Relaxed structures from a DFT study of MoBr adsorbed on Mo(110) precovered with 6.2 Br per nm²

They can include metastable forms and reference structures, such as a clean host or a free molecule. Learned potentials proposed many of the starting structures, and made any amorphous part.

A slab (Br8Mo65), relaxed in rev-vdW-DF2 with the first 32 atoms held:
73
Lattice="10.9074 0 0 -3.6358 10.2836 0 0 0 25" pbc="T T F"
Mo 0 0 6
Mo 2.727 0 6
Mo 5.454 0 6
Mo 8.181 0 6
Mo -0.909 2.571 6
Mo 1.818 2.571 6
Mo 4.545 2.571 6
Mo 7.272 2.571 6
Mo -1.818 5.142 6
Mo 0.909 5.142 6
Mo 3.636 5.142 6
Mo 6.363 5.142 6
Mo -2.727 7.713 6
Mo 0 7.713 6
Mo 2.727 7.713 6
Mo 5.454 7.713 6
Mo 0.909 1.285 8.226
Mo 3.636 1.285 8.226
Mo 6.363 1.285 8.226
Mo 9.089 1.285 8.226
Mo 0 3.856 8.226
Mo 2.727 3.856 8.226
Mo 5.454 3.856 8.226
Mo 8.181 3.856 8.226
Mo -0.909 6.427 8.226
Mo 1.818 6.427 8.226
Mo 4.545 6.427 8.226
Mo 7.272 6.427 8.226
Mo -1.818 8.998 8.226
Mo 0.909 8.998 8.226
Mo 3.636 8.998 8.226
Mo 6.363 8.998 8.226
Mo 0.012 0.028 10.421
Mo 7.251 2.584 10.438
Mo 3.614 5.122 10.421
Mo -0.019 7.728 10.438
Mo 5.484 7.691 10.433
Mo 2.739 0 10.47
Mo 8.177 0.011 10.486
Mo -0.914 2.583 10.484
Mo 1.837 2.557 10.451
Mo 4.549 2.56 10.47
Mo -1.818 5.142 10.473
Mo 0.896 5.142 10.484
Mo 6.356 5.128 10.459
Mo -2.715 7.724 10.459
Mo 2.715 7.713 10.486
Mo 1.836 10.271 10.463
Mo 3.673 1.259 12.549
Mo 9.021 1.371 12.578
Mo 0.058 3.815 12.571
Mo 5.45 3.841 12.563
Mo 1.714 6.463 12.578
Mo 3.773 8.901 12.616
Mo -1.804 9.007 12.563
Mo 0.917 1.275 12.723
Mo 6.38 1.263 12.747
Mo 2.74 3.853 12.723
Mo 4.48 6.327 12.662
Mo 7.229 6.458 12.655
Mo 0.936 8.989 12.747
Mo 6.436 9.093 12.662
Mo 8.172 3.848 12.753
Mo -0.904 6.438 12.753
Mo 5.857 7.427 14.437
Br 10.147 0.513 14.779
Br 2.567 2.042 14.767
Br 6.501 3.081 14.813
Br -1.074 4.616 14.77
Br 2.898 5.688 14.779
Br -0.738 8.269 14.813
Br 2.587 9.74 14.774
Br 6.742 6.802 16.659

A slab (Br8Mo65), relaxed in rev-vdW-DF2 with the first 32 atoms held:
73
Lattice="10.9074 0 0 -3.6358 10.2836 0 0 0 25" pbc="T T F"
Mo 0 0 6
Mo 2.727 0 6
Mo 5.454 0 6
Mo 8.181 0 6
Mo -0.909 2.571 6
Mo 1.818 2.571 6
Mo 4.545 2.571 6
Mo 7.272 2.571 6
Mo -1.818 5.142 6
Mo 0.909 5.142 6
Mo 3.636 5.142 6
Mo 6.363 5.142 6
Mo -2.727 7.713 6
Mo 0 7.713 6
Mo 2.727 7.713 6
Mo 5.454 7.713 6
Mo 0.909 1.285 8.226
Mo 3.636 1.285 8.226
Mo 6.363 1.285 8.226
Mo 9.089 1.285 8.226
Mo 0 3.856 8.226
Mo 2.727 3.856 8.226
Mo 5.454 3.856 8.226
Mo 8.181 3.856 8.226
Mo -0.909 6.427 8.226
Mo 1.818 6.427 8.226
Mo 4.545 6.427 8.226
Mo 7.272 6.427 8.226
Mo -1.818 8.998 8.226
Mo 0.909 8.998 8.226
Mo 3.636 8.998 8.226
Mo 6.363 8.998 8.226
Mo 4.529 2.556 10.425
Mo -2.718 7.733 10.425
Mo 2.741 7.703 10.409
Mo -0.884 10.266 10.445
Mo 5.448 0.009 10.472
Mo 8.169 0.002 10.454
Mo -0.904 2.567 10.478
Mo 1.821 2.569 10.474
Mo 7.272 2.573 10.496
Mo 3.634 5.142 10.459
Mo 6.36 5.144 10.471
Mo 9.088 5.14 10.496
Mo 0.904 5.152 10.454
Mo -0.011 7.715 10.472
Mo 5.453 7.715 10.459
Mo -3.633 10.281 10.474
Mo 0.984 1.232 12.523
Mo 1.001 8.933 12.519
Mo 6.337 1.318 12.592
Mo 2.683 3.878 12.562
Mo -0.947 6.44 12.592
Mo 6.327 9.032 12.562
Mo 8.201 3.842 12.699
Mo 5.437 3.877 12.692
Mo 1.812 6.378 12.654
Mo 7.247 6.436 12.692
Mo 4.424 6.513 12.659
Mo 3.68 9.021 12.654
Mo 3.67 1.294 12.751
Mo 9.078 1.294 12.752
Mo -0.013 3.865 12.752
Mo -1.815 8.964 12.75
Mo 6.268 5.208 14.544
Br -0.069 1.977 14.744
Br -0.09 9.704 14.735
Br 7.403 0.326 14.795
Br 3.602 2.975 14.836
Br 0.344 5.766 14.795
Br 7.485 8.464 14.836
Br 4.289 6.608 15.319
Br 8.164 3.868 15.435
